DFT results

r2SCAN meta-GGA predicts that W on the Zr site in monoclinic ZrO$_2$ (lowest-energy configuration for each charge state) (remark: the supercell may bias an open shell's anisotropy; not checked against measurements) has a slope of defect formation energy vs. (001) biaxial tensile strain, charge state +1, Fermi level at VBM of 124 meV/% and a dE_f/dε (uniaxial stress ∥ [100], tensile ε > 0, q = +1, E$_F$ = E$_{VBM}$) of 63 meV/%. r2SCAN+rVV10 gives a gain peak (mostly the rock of CH3 bonded to N; the 3rd highest in wavenumber of 3 such) in the infrared difference spectrum (after less before, reacting groups only, field normal to the surface, 20 cm-1 line width) of the step SiMe3(NMe2) → SiMe3* + NMe2* on bare monoclinic HfO2(-111) (1.3 nm² cell) (remark: such values missed their lab check in r2SCAN+rVV10; the product may have lower forms) an ω$_{harm}$ of 1041 cm^-1. r2SCAN + spin-orbit coupling gives Zr$_3$Au$_2$Al in Fd$\bar{3}$m (crystal structure from r2SCAN) a ρ₀λ product (constant mean free path approximation) of 33.6 ×10⁻¹⁶ Ω m². PBEsol + Landauer transport predicts that P at the Σ7 (321)[-111] symmetric tilt grain boundary in bcc Mo (substituting for Mo, 1.08 solute atoms per nm²) (remark: the same calculation in r2SCAN missed its lab check on pure metals' clean boundaries; may not be converged) has a ΔRA relative to the clean boundary of 0.062 fΩ m², a RA product of 0.800 fΩ m², an average electron reflection coefficient of 49.7 % and a Landauer conductance per unit area of 0.6206 ×10¹⁵ S/m².